Simulation summary

crystal  symmetry  method  theoretical bandgap [eV]  lab value
hexagonal ZrWSi$_2$ (zirconium tungsten silicide)  P$\bar{6}$m2  r2SCAN+rVV10  0.00  -
rutile SnO2  P42/mnm  PBEsol  0.88  band gap 3.6 eV (bulk)